Computed values

| compound | case | method | remark | result |
|---|---|---|---|---|
| tetragonal stannous oxide | hydrogen-nitrogen pair (H(i)–N(O)), charge 0, C1 but nearly Cs symmetry, local vibrational mode: the 2nd highest of 4, a bend or wag of H across its bond to N | r2SCAN | - | Δω_harm (H→D at the defect) -283.6 cm-1; harmonic isotopic frequency ratio ω_H/ωD (D substituted for the H atom of the defect) 1.387; Δω_harm (¹⁴N → ¹⁵N at the defect N) -0.9 cm-1 |
| adsorbed CF2C(O)CHC(CF3)O → adsorbed CF2C(O)CC(CF3)O + adsorbed H on η2-CuAl(001) with Al/Cu termination, lattice axes labelled so that b < c < a | - | rev-vdW-DF2 | not checked against measurements | ΔEr (each adsorbed species calculated separately) 0.64 eV |
| perovskite GdScO3 | (110) film at 0% biaxial strain, space group P-1 | r2SCAN+rVV10 | not checked against measurements | average Gd bond length 2.354 Å; d_min of Gd bonds 2.253 Å; Gd-site ECoN 5.9; maximum displacement of gadolinium atoms from their ideal sites 0.34 Å; average Sc bond length 2.092 Å; d_min of Sc bonds 2.075 Å |
| GaAs (110) surface, otherwise clean | reaction AsH2C(CH3)3(g) + Cl* → AsHC(CH3)3* + HCl(g) (exchange with a surface group; the molecule's H atom bonds to the surface group's Cl atom, and the rest of the molecule stays on the surface) at a surface Ga atom, a neighbouring As bears H, 1.35 nm² cell | r2SCAN+rVV10 | not checked against measurements; no saddle was found | energy barrier measured from the adsorbed state 1.86 eV |